Computed values

Q: What does PBEsol ΔSCF on r2SCAN+rVV10 geometries give for a Pt atom (in C9H15Pt; bonded to 8 C) of the adsorbed product of the step Pt(MeCp)Me3 → C9H15Pt* + H* (Pt(MeCp)Me3 dissociates at a C-H bond of the ring's methyl) on Ru(0001), with a quarter layer of O in hcp hollows (2×2) (coverage 0.99 per nm²) (remark: its lab check passed, but had no case like this; its calibration, in a metal, may not carry over; the product may have lower forms; less sure for a transition metal in a compound)?
A: The EB(Pt 4f7/2) (EF = 0, calibrated to one experimental line) is 73.06 eV.